Simulation summary

LDA predicts that polar orthorhombic ZrO₂ (space group Pca2_1) with 12.5% of the cations replaced by Sc and 6.25% of the anions replaced by F (stress-free, one Zr₂₈Sc₄O₆₀F₄ SQS, monodomain, 1 = long axis, 3 = polarization direction with fluorite as the nonpolar reference) (remark: not checked against measurements) has a stiffness matrix element C44 of 82 GPa, a stiffness matrix element C55 of 88 GPa and a stiffness matrix element C66 of 120 GPa.
r2SCAN ΔSCF on r2SCAN+rVV10 geometries gives a surface N atom (bonded to H and Si, and to Si of the adsorbate; donating an H bond to N; level with the adsorbate-free surface's top heavy atom) beside the adsorbed product of the step N-H* + SiHCl3 → N-SiHCl2* + HCl on β-Si3N4(0001) with 6.0 NH2 and 6.0 NH per nm² (coverage 0.67 per nm²) (remark: its lab check passed, but had no case like this; the product may have lower forms) a N 1s core-electron binding energy (CEBE) from the adsorbate-free substrate's vacuum level on a scale anchored to one measured line of 401.68 eV, a nitrogen 1s core-electron binding energy shift (ΔCEBE) from the same level in the substrate of 1.26 eV, an initial-state N 1s chemical shift referenced to the substrate signal of 0.81 eV and a final-state term of ΔEB(N 1s) relative to the substrate peak of 0.45 eV.
r2SCAN+rVV10 predicts that acetone adsorbed on fluorinated monoclinic HfO2(-111), with 18.3 F per nm² (not dissociated, surface concentration 0.76E14 cm-2) (remark: the surface is metastable, as it has a lower form; a bond of the surface opens) has a surface deformation energy of 0.84 eV, an adsorbate preparation energy of 0.08 eV, an adsorbate-slab interaction energy, excluding deformation energies of -2.40 eV and a non-local dispersion part of the adsorption energy of -0.34 eV.
LAK + Landauer transport gives the hcp Ru(0001) / 7 atomic planes of bcc Mo(110) / hcp Ru(0001) junction (listed from the bottom up, matched at 15:14:15 surface cells, strained by up to 1.8%, each crystal's close-packed rows turned from the last one's by 11° then 11°) (remark: the same calculation in r2SCAN missed its lab check on sharp joins of pure metals; an idealized interface) an AR of 1.60 fΩ m², a 1 − T̄ (T̄ = mean electron transmission probability) of 72.8 % and a Landauer conductance per unit area of 0.4567 ×10¹⁵ S/m².
LAK on r2SCAN geometries predicts that a Ga atom (bonded to 5 O; 3.54 Å from the defect) at an O vacancy holding one H (charge -1; as H on metal; the missing O was bonded to 2 In, 1 Ga and 1 Zn; nearest metals In at 2.1 Å, Ga at 2.1 Å, Zn at 2.2 Å, In at 2.3 Å and Zn at 3.3 Å) in InGaZnO₄ in the amorphous state (remark: such values missed their lab check; a learned potential made the glass; it may ionize in a larger cell; metals trap two of the electrons, and in HSE06 such forms are almost never as stable as charge +1) has a quadrupole interaction constant C_Q of the ⁷¹Ga nucleus of -14.5 MHz.
r2SCAN+rVV10 predicts that Hf(NEtMe)4 adsorbed on α-quartz SiO2(0001) with 9.7 geminal silanols per nm² (coverage 0.70 per nm², intact) (remark: at best metastable, as a reacted form is lower in r2SCAN+rVV10) has a q_ads (Bader, net) of 0.03 e and a vacuum-level change caused by the adsorbate of -0.17 eV.
rev-vdW-DF2 predicts that the reaction Ru(EtCp)2* → Ru(cyclo[C(CHCH3)CHCHCHCH])(EtCp)* + H* on Ru(0001) precovered with 3.8 NH per nm² (1.59 nm² cell) has a r(C···H) of the scissile bond in the transition structure of 1.44 angstrom, a TS imaginary mode frequency with a frozen slab (absolute value) of 858 cm^-1, a net Bader charge of the adsorbate at the transition state of -0.16 e and a ΔE_ZPE‡ for the forward reaction of -0.15 eV.
PBEsol + Landauer transport gives the Σ41 (910)[001] symmetric tilt grain boundary in fcc Rh (remark: the same calculation in r2SCAN missed its lab check) an AR of 0.206 fΩ m², a 1 − T̄ (T̄ = mean electron transmission probability) of 32.7 % and a Landauer conductance per unit area of 1.589 ×10¹⁵ S/m².
transition-state theory on HSE06-D3(BJ)//r2SCAN+rVV10 gives the reaction O-H* + MoCl5 → O-MoCl4* + HCl at a full inhibitor layer of methanethiol (bound by MeSH + OH* → CH3S* + H2O; 4.5 per nm²), less one molecule per cell, on amorphous Al₂O₃ surface with an OH density of 7.2 nm⁻² (1.11 nm² supercell, gas pressure 10 Pa) (remark: not checked against measurements; an unconfirmed saddle; one patch of a glass that a learned potential made; the slab has a lower form; with estimated vibrations) a log10 of the site-normalised net rate (s⁻¹) at 250 °C, parallel reactions not considered of -8.2, a log10 of the site-normalised net rate (s⁻¹) at 400 °C, parallel reactions not considered of -5.0 and a log10 of the site-normalised net rate (s⁻¹) at 550 °C, parallel reactions not considered of -4.5.
r2SCAN-D4//PBE0-D3(BJ) predicts that the gas-phase reaction ScBr → Sc + Br (remark: not checked against measurements; a ground state's spin is unsure) has a bond dissociation enthalpy at 298 K of 415.2 kJ mol⁻¹.
PBEsol gives rock-salt LaSe (DFT-r2SCAN optimised crystal structure) (remark: without dispersion, so weakly bound layers or chains may lie too far apart) an areal ballistic conductance for transport normal to the (001) plane of 0.582 ×10¹⁵ S/m², an areal ballistic conductance for transport normal to the (110) plane of 0.617 ×10¹⁵ S/m² and an areal ballistic conductance for transport normal to the (111) plane of 0.628 ×10¹⁵ S/m².
transition-state theory on RPBE//r2SCAN+rVV10 predicts that the reaction H2O(g) → OH* + H* (dissociative adsorption) at the two atoms of one dimer (bare As and bare As) on bare GaAs(001)-β2(2×4) (top-layer dimer, 2.55 nm² cell) (remark: r2SCAN+rVV10 missed its lab check on barriers) has a log10 r (r in s⁻¹ per free site), from the gas phase at 1 Torr and 400 °C of -13.1, a log10 r (r in s⁻¹ per free site), from the gas phase at 1 Torr and 550 °C of -10.1, a log10 r (r in s⁻¹ per free site), from the gas phase at 1 Torr and 700 °C of -8.0 and a base-10 logarithm of the rate constant (s⁻¹) at 400 °C, with the adsorbed state as the initial state of -4.4.
rev-vdW-DF2 gives the CHCHO adsorbate on Pt(111) a total net Bader charge summed over the adsorbate atoms of -0.23 e, a ΔWF on adsorption, 1.29 nm² per adsorbate of -0.52 eV and a highest unscaled harmonic adsorbate frequency ω_max of 2995 cm^-1.
transition-state theory on HSE06-D3(BJ)//r2SCAN+rVV10 gives bis(ethylbenzene)molybdenum adsorbed on Si(100)-2×1:H, with a single H on every dimer atom (surface cell area 1.18 nm²) (remark: not checked against measurements; a structure isn't fully relaxed; an electron probably moves on adsorption; crowded by its periodic images) an activation energy for molecular desorption from the Arrhenius equation at 250 °C of 0.78 eV, a log10[k_des,mol (s⁻¹)] at 150 °C of 8.4, a log10[k_des,mol (s⁻¹)] at 250 °C of 10.2, a log10[k_des,mol (s⁻¹)] at 350 °C of 11.4 and a log10[k_des,mol (s⁻¹)] at 450 °C of 12.3.
r2SCAN-D4//ωB97X-D3(BJ) gives the dissociation of an isolated SiOFBr molecule into SiFBr and O⁻ upon capture of a free electron (remark: not checked against measurements) a thermodynamic energy threshold E_thr at 0 K of 4.07 eV.
RPBE//r2SCAN+rVV10 predicts that the reaction Ge (second layer) + Si (top layer) → Ge (top layer) + Si (second layer) (direct exchange between the top two layers; the two bonded atoms swap places directly, with no adatom or vacancy to help) on clean Si(001)-(2×1) surface, εxx = εyy = +3.0% (2.51 nm² supercell) (remark: not checked against measurements; a bare dimer is flat rather than buckled in some state; a higher saddle may lie on the way; a structure isn't fully relaxed; on this stretched face a flat dimer may be lower; other bonds change too) has an activation barrier of 1.51 eV and an Eb,rev from an intermediate state of 1.82 eV.
transition-state theory with Eckart tunneling on PBE0-D3(BJ)//ωB97X-D3(BJ) predicts that the gas-phase reaction HfCp2Cl2 + cyclo[NHSiH2NHSiH2] → Hf(cyclo[NSiH2NHSiH2])Cp2Cl + HCl (second reactant: a molecular model of a silazane ring of two Si; surface modeled: silicon nitride) (remark: not checked against measurements; a structure keeps a stray imaginary mode) has a log10 of the high-pressure-limit rate constant (cm³ molecule⁻¹ s⁻¹) at 100 °C of -20.4, a log10 of the high-pressure-limit rate constant (cm³ molecule⁻¹ s⁻¹) at 200 °C of -18.7, a log10 of the high-pressure-limit rate constant (cm³ molecule⁻¹ s⁻¹) at 300 °C of -17.9 and a log10 of the high-pressure-limit rate constant (cm³ molecule⁻¹ s⁻¹) at 400 °C of -17.5.
r2SCAN gives an O atom (bonded to 2 In and 1 Ga; 3.04 Å from the defect) at interstitial H (charge -1; as H on metal; nearest metals In at 1.9 Å, In at 2.1 Å, In at 3.0 Å, Zn at 3.3 Å and Ga at 3.6 Å) in amorphous In-Ga-Zn oxide (In:Ga:Zn = 4:2:3) (remark: such values missed their lab check; a learned potential made the glass; usually not the lowest form at this charge; the sign means little, as η is near 1) a NQCC C_Q for ¹⁷O of 5.44 MHz and a η (EFG) of 0.94.
transition-state theory on r2SCAN+rVV10 predicts that MoCl5 adsorbed on a full inhibitor layer of 1,2-ethanedithiol (bound by ethanedithiol → C2H4* + 2 S* + H2; 2.0 per nm²) on clean (110) surface of tungsten (surface cell area 1.48 nm²) (remark: not checked against measurements; with estimated vibrations) has an activation energy for molecular desorption from the Arrhenius equation at 400 °C of 1.30 eV, a log10 A (s⁻¹), molecular desorption, 400 °C of 18.7, a log10[k_des,mol (s⁻¹)] at 250 °C of 6.2, a log10[k_des,mol (s⁻¹)] at 400 °C of 9.0 and a log10[k_des,mol (s⁻¹)] at 550 °C of 10.7.
PBEsol on r2SCAN geometries predicts that Cu on Ru's site in amorphous Ru50Zr50 (mean over sites) (remark: the same calculation in r2SCAN missed its lab check; a learned potential made the glass; sites were chosen for an easy hop of the host's atom) has a vacancy-hop activation energy relative to Ru self-diffusion (migration barrier difference minus binding energy) of 0.07 eV.
rev-vdW-DF2//r2SCAN+rVV10 gives the reaction [C2H3O2]* + HfCp(NMe2)3 → NMe2* + [C2H3O2]Hf(C5H5)(NMe2)2* (HfCp(NMe2)3 = (cyclopentadienyl)tris(dimethylamido)hafnium) at a full inhibitor layer of acetic acid (bound by AcOH → C2H3O2* + ½ H2; 6.7 per nm²), less one molecule per cell, on bare Cu(111) (1.48 nm² cell) (remark: not checked against measurements; other bonds change too) a reaction energy to the adsorbed products, relative to the separated reactants of -0.13 eV.
rev-vdW-DF2 gives P in place of one Ir atom in the top plane of the stepped Ir(211) surface (remark: this method missed its lab check on pure metals) an energy change on replacing one iridium atom with phosphorus drawn from gaseous PH₃ less 3/2 H₂, the removed atom going to solid iridium of -2.00 eV and a segregation energy relative to the equivalent site 4.6 Å below the surface (negative if this site is favored) of -3.07 eV.
r2SCAN on r2SCAN+rVV10 geometries predicts that a surface Mo atom (bonded to H, O and 10 Mo; 1.2 Å below the adsorbate-free surface's top heavy atom) beside reacted EtSH (split into C2H5S (on Mo) and H (on Mo)) on Mo(110)-(2×1) with 0.5 ML of O in threefold hollow sites (adsorption density 0.89 nm⁻²) (remark: other products may be lower) has a Mo Bader charge (ground state) of 0.47 e and a q_Bader(Mo) with the core hole (hole charge included) of 0.01 e.
PBEsol ΔSCF on r2SCAN geometries gives F on O's site next to a vacancy of O in monoclinic ZrO2 [P21/c] (charge +1, on the O site with 4 Zr at 2.15 to 2.27 Å and the O site with 3 Zr at 2.05 to 2.16 Å, atom: Zr with 5 O at 2.05 to 2.21 Å and 1 F at 2.17 Å, 2.2 Å from the defect) (remark: such values missed their lab check, which had only other elements) a Zr 3d BE shift vs. pristine crystal of -0.34 eV.